First-principles data

HSE gives O_i in the Ru(0001)/a-SiO2/Ru(0001) stack with 1.1 excess O per nm² (d = 1.1 Å from the electrode's outermost plane, interface 2, 10.5×10¹³ cm^-2) (remark: one site in one model; run without spin; only its sign was checked against measurements) a ΔΦe, positive for increasing effective work function of 0.10 eV.
HSE predicts that Y3Pd4 (R-3, rhombohedral) (r2SCAN lattice parameters and atomic positions) has a ballistic conductance per unit area across the (0001) plane of 0.309 ×10¹⁵ S/m², a ballistic conductance per unit area across the (10-10) plane of 0.289 ×10¹⁵ S/m², a ballistic conductance per unit area across the (11-20) plane of 0.291 ×10¹⁵ S/m² and a ballistic conductance per unit area across the (10-11) plane of 0.302 ×10¹⁵ S/m².
B2GP-PLYP-D3(BJ)//ωB97X-D3(BJ) predicts that gaseous RuH2Cl (name: chlorodihydridoruthenium) (remark: not checked against measurements) has a vertical detachment energy of the anion of 2.49 eV.
RPBE//rev-vdW-DF2 predicts that scission of chemisorbed Ru(PF3)3 into adsorbed Ru(PF3)2 and adsorbed PF3 on CsCl-type RuSi(110) with Ru/Si termination (remark: this method puts whole depositions too far uphill) has a surface reaction energy ΔE, each adsorbate in its own cell of 0.04 eV.
ωB97M-V//ωB97X-D3(BJ) predicts that the gas-phase dissociation C2HF5⁻ (much stretched) → C2F5⁻ + H (parent molecule: pentafluoroethane) (remark: not checked against measurements; the ion is at best metastable) has an E_diss at 0 K of 1.61 eV.
B3LYP-D4/C-PCM gives the intermediate in the aqueous cleavage of the Si-C bond of Si(OH)3-CH2CH2SiH3 (a cluster model of SiC or SiCO) by acid hydrolysis with H3O⁺ (3 further explicit waters, etchant at 1 mol/L, dissociative path; at this point: with the bond broken and nothing in its place) a Si–C distance to the leaving group of 4.252 angstrom.
HISS gives a Ga DB backed by three N atoms near the Al0.25Ga0.75N(0001)/Al2O3 interface (0.9 Å into the Al0.25Ga0.75N from interface 1, the Ga face, (0001), of Al0.25Ga0.75N against Al2O3, total charge 0, reaction: Ga-H + H′2 → Ga-H′ + HH′) (remark: one path at one site in one model; not checked against measurements) an Ea,fwd of 1.26 eV, a reverse energy barrier of 1.61 eV and a reaction energy ΔEr (EFS − EIS) of -0.35 eV.
ωB97M-V//ωB97X-D3(BJ) gives the gas-phase ion-pair formation e⁻ + Ru(EtCp) → Ru⁺ + EtCp⁻ + e⁻ (remark: not checked against measurements; unsure, as CCSD(T) disagrees; an atom's spin-orbit lowering may be too small) a thermochemical threshold Eth(0 K) of 8.49 eV.
ωB97X-D3(BJ) predicts that gaseous Sb(SiH3)3 (name: tris(silyl)antimony) has a zero-point vibrational energy of 2.078 eV.
ωB97M-V//r2SCAN+rVV10 gives the reaction O-H* + AlMe2(OiPr) → O-AlMe2* + iPrOH (AlMe2(OiPr) = isopropoxodimethylaluminium) on OH-terminated amorphous Al2O3 (7.2 OH nm⁻²) (simulation cell cross-section 1.11 nm²) (remark: r2SCAN+rVV10 missed its lab check on barriers; an unconfirmed saddle; one patch of a glass that a learned potential made; the slab has a lower form) an ETS − E(separated reactants) of -2.33 eV.
DFT-LDA gives wurtzite GaN with 8.33% Gd on the cation sublattice ((0001) film, 0% epitaxial strain, one Ga44Gd4N48 SQS supercell) (remark: not checked against measurements) a longitudinal wave velocity along the c axis at constant electric displacement of 7.30 km/s.
HSE gives Ca5Pd6Ge6 (Im-3m, cubic) (r2SCAN lattice parameters and atomic positions) a Fermi velocity averaged over the Fermi surface of 7.75 ×10⁵ m/s.
rev-vdW-DF2 predicts that *CH3CCCCH3 → *CH3CC + *CH3C on the Al-terminated (100) facet of RuAl (remark: this method missed its lab check; the saddle has no imaginary mode on a rigid slab) has an intrinsic activation energy of the surface step, from the adsorbed reactant of 1.32 eV.
r²SCAN predicts that an O atom (bonded to 2 In, 1 Ga and 1 Zn; 3.47 Å from the defect) at interstitial H (charge -1; as a hydroxyl; nearest metals Ga at 2.3 Å, In at 2.4 Å, In at 2.6 Å, Zn at 2.7 Å and In at 2.9 Å) in amorphous indium gallium zinc oxide with an atomic ratio of In:Ga:Zn = 2:1:2 (remark: such values missed their lab check; a learned potential made the glass; metals trap two of the electrons, and in HSE06 such forms are almost never as stable as charge +1) has a ¹⁷O quadrupole coupling constant (C_Q) of -2.98 MHz and an electric field gradient asymmetry parameter of 0.84.
optB88-vdW//rev-vdW-DF2 predicts that the reaction hfac* → CF3CCHC(CF3)O* + O* on Al-terminated θ-CuAl2(001) (hfac: hexafluoroacetylacetonate) (remark: the same calculation in rev-vdW-DF2 missed its lab check; the surface itself rearranges) has an intrinsic activation energy of the surface step, from the adsorbed reactant of 0.18 eV.
r²SCAN gives layered hexagonal (held flat) AlN with La on 16.7% of the cation sites (clamped to the wurtzite phase's (0001) plane at -1% biaxial strain, one quasi-random Al40La8N48 cell) (remark: not checked against measurements) a relative energy (wurtzite film = 0) of 456.0 meV per formula unit.
DFT-LDA predicts that strontium-doped ZrO2, antipolar orthorhombic phase (Pbca), 3.12% of cation sites doped, 1.56% of oxygen sites vacant as compensation (on a (001) polar-phase template at +1% epitaxial strain, in its own energetically favored orientation, one Zr31SrO63 quasirandom configuration) (remark: not checked against measurements) has a smallest of the three pseudocubic lattice parameters of 4.961 angstrom, an intermediate axis length of the pseudocubic unit cell of 5.071 angstrom and a longest cell edge in the pseudocubic setting of 5.275 angstrom.
r2SCAN ΔSCF on r2SCAN+rVV10 geometries predicts that a surface F atom (bonded to Hf, and to Al of the adsorbate; 0.4 Å below the adsorbate-free surface's top heavy atom) beside reacted AlMe3 (split into CH3Al (on F) and C2H6 (with no bond to the surface)) on fluorinated monoclinic HfO2(-111), with 18.3 F per nm² (coverage 0.76 per nm²) (remark: its lab check passed, but had no case like this; the surface is metastable, as it has a lower form; other products may be lower; less sure, as electrons probably drifted into a level that the hole pulls down) has a F 1s core-level binding energy (CLBE, from the surface's pre-adsorption vacuum level, aligned to one measured peak) of 693.31 eV.
RPBE//r2SCAN+rVV10 predicts that the etch step (*Si)GeHF2 + HCl(g) → *SiH + GeHClF2(g) (HCl breaking the last Ge-Si back bond) on (111) surface of silicon with every outermost atom terminated by a single hydrogen atom (supercell cross-section 1.15 nm²) (remark: not checked against measurements) has a binding energy of the reactant to the surface (negative if bound) of -0.03 eV, an E_rxn (non-interacting products minus non-interacting reactants) of -0.36 eV, an energy of the adsorbed products relative to the separated reactants of -0.22 eV and a desorption energy of the gas-phase product of -0.15 eV.
HISS + transition-state theory with r2SCAN prefactors gives H_i in amorphous InGaZnO4 generated with a cooling rate of 270 K/ps (model 2 (168 atoms/cell)) (remark: a learned potential made the glass; the activation energy is too high, to judge by measurements) a lg(D / cm² s⁻¹) at 200 °C, Fermi level at EC, with trapping at charge -1 of -15.8 and a lg(D / cm² s⁻¹) at 400 °C, Fermi level at EC, with trapping at charge -1 of -11.7.
RPBE//r2SCAN+rVV10 gives the reaction AsH3(g) → AsH2* + H* (dissociative adsorption; AsH2 goes to the Ge atom and H to the Si atom) at the two atoms of one dimer (bare Si and bare Ge) on bare Si0.5Ge0.5(001)-2×1 surface, epitaxially strained to silicon (−2.0%) (periodic surface cell, 2.36 nm²) (remark: r2SCAN+rVV10 missed its lab check on barriers; a higher saddle may lie on the way; one random arrangement of the alloy; the adsorbed state is at another site) an activation energy from the adsorbed state of 1.07 eV.
HSE06//r2SCAN+rVV10 predicts that the removal of one surface atom as GaF(g) on surface formed by adsorbing HF on bare GaAs(110) at an areal density of 6.7 nm⁻² (1.35 nm^2 surface supercell) (remark: not checked against measurements; an upper bound) has a removal energy at the easiest site found, with any ligands taken from the surface of 2.83 eV.
r2SCAN-D4//ωB97X-D3(BJ) gives the gas-phase dissociative electron attachment e⁻ + Te(vinyl)2 → Te(vinyl)⁻ + C2H3 (remark: not checked against measurements) a thermochemical threshold Eth(0 K) of 0.51 eV.
transition-state theory on rev-vdW-DF2//r2SCAN+rVV10 gives the etch step (*O)3SiF + HBr(g) → (*O)2SiBrF + *OH (HBr breaking the Si-O back bond) on α-cristobalite SiO2 cut along the (101) plane and hydroxylated to 4.9 Q³ Si–OH groups per nm² (supercell cross-section 1.63 nm²) (remark: r2SCAN+rVV10 missed its lab check on barriers) a log10 of the reaction rate per free site in s⁻¹ from the gas phase at 1 Torr and 25 °C of -16.7, a log10 of the reaction rate per free site in s⁻¹ from the gas phase at 1 Torr and 250 °C of -8.6, a log10 of the reaction rate per free site in s⁻¹ from the gas phase at 1 Torr and 600 °C of -4.3, a log₁₀ of the surface reaction rate constant k (s⁻¹) from the adsorbed state at 25 °C of -10.9, a log₁₀ of the surface reaction rate constant k (s⁻¹) from the adsorbed state at 250 °C of -1.1 and a log₁₀ of the surface reaction rate constant k (s⁻¹) from the adsorbed state at 600 °C of 4.1.
RPBE on rescaled r2SCAN geometries gives a freestanding 0.44-nm-thick (112)-oriented thin film of NbP (I41md, tetragonal) (asymmetric slab of 4 atomic layers, Nb-terminated top surface, T = 300 K, transport along [11-1]) (remark: not checked against measurements) a conductance per unit width in the ballistic limit (Fermi energy shifted by -0.2 eV) of 3.55 G₀/nm, a conductance per unit width in the ballistic limit (Fermi energy shifted by -0.1 eV) of 1.40 G₀/nm, a conductance per unit width in the ballistic limit (Fermi energy shifted by +0.1 eV) of 1.44 G₀/nm and a conductance per unit width in the ballistic limit (Fermi energy shifted by +0.2 eV) of 2.60 G₀/nm.
PBE0-D3(BJ)//ωB97X-D3(BJ) predicts that the gas-phase dissociation InEt2 → InEt + C2H5 (remark: not checked against measurements) has a BDE(0 K) of 0.92 eV.
r2SCAN+rVV10 predicts that one Mn atom on defect-free freestanding single-layer 1T-HfSe2 (adsorbed state, 48-atom supercell of the sheet) has an absolute HOMO level on the vacuum scale, atom side of -4.93 eV and a LUMO energy relative to the vacuum level on the atom's side of -4.73 eV.
r2SCAN+rVV10 predicts that tetrakis(dimethylamido)hafnium adsorbed on a full inhibitor layer of trimethylamine (bound by NMe3 → C3H8N* + ½ H2; 3.2 per nm²), less one molecule per cell, on clean ruthenium (0001) surface (simulation cell cross-section 1.57 nm²) (remark: not checked against measurements) has a non-dissociative adsorption energy (negative if bound) of -1.09 eV.
r²SCAN predicts that a stack of amorphous HfO2 between Ti3AlC(001) electrodes (interface 2) (remark: one small model of the interface; the same calculation in HSE06 failed its lab check) has an electron injection barrier from the gate Fermi level into the oxide conduction band of 0.61 eV.
HSE06 on r2SCAN geometries predicts that a Zn atom (bonded to 4 O; 3.26 Å from the defect) at an O vacancy (charge +2; the missing O was bonded to 1 In, 1 Ga and 1 Zn; nearest metals Ga at 1.9 Å, In at 2.1 Å, Zn at 2.3 Å, Zn at 3.2 Å and Zn at 3.3 Å) in amorphous indium gallium zinc oxide with an atomic ratio of In:Ga:Zn = 1:1:4 (remark: such values missed their lab check; a learned potential made the glass; includes a lasting rearrangement of the glass; the sign means little, as η is near 1) has a QCC C_Q for Zn-67 of 11.1 MHz.
LAK on r2SCAN geometries gives an O atom (of a hydroxyl; neighbours Zn at 2.10 Å (which has 4 O), In at 2.18 Å (6 O), In at 2.35 Å (5 O); H at 0.996 Å; 1.0 Å from the defect) at interstitial H (charge +1; as a hydroxyl; nearest metals Zn at 2.2 Å, Zn at 2.5 Å, In at 2.6 Å, In at 2.8 Å and In at 2.8 Å) in amorphous In-Ga-Zn oxide (In:Ga:Zn = 1:1:2) (remark: such values missed their lab check; a learned potential made the glass) a ¹⁷O quadrupole coupling constant (C_Q) of -4.62 MHz and an electric field gradient asymmetry parameter of 0.49.
rev-vdW-DF2//r2SCAN+rVV10 gives the removal of one surface atom as TiF4(g) on TiN(111), with a full layer of O in the places of the next N, after adsorbing 9.7 F per nm² (0.93 nm² cell) (remark: not checked against measurements; a rebuilt layer, which a real surface needn't reach; an upper bound) a removal energy at the easiest site found, with any ligands taken from the surface of 1.73 eV.